Computed values

r2SCAN+rVV10 gives ordered K0.25Li0.75Br (Pmn21, no. 31) a magnetic moment of 0.00 μ_B/atom.
r2SCAN+U gives Sr2CrO3 (Cmcm, no. 63) a magnetic moment of 0.00 μ_B/atom.